[r2SCAN ΔSCF on r2SCAN+rVV10 geometries] clean Rh(111), surface Rh atom (bonded to 9 Rh, and to Cl of the adsorbate; 0.1 Å above the adsorbate-free surface's top heavy atom) beside intact adsorbed SiMe3Cl, 1.01 nm⁻² coverage (remark: its lab check passed, but had no case like this; at best metastable, as a reacted form is lower): binding energy of the Rh 3d5/2 photoemission line (zero at the Fermi level, calibrated using one measured line) = 306.92 eV, EB(Rh 3d5/2) − EB(substrate Rh 3d5/2) = -0.30 eV, initial-state Rh 3d5/2 chemical shift referenced to the substrate signal = -0.38 eV, final-state (screening) contribution to the Rh 3d5/2 binding energy shift from the substrate line = 0.08 eV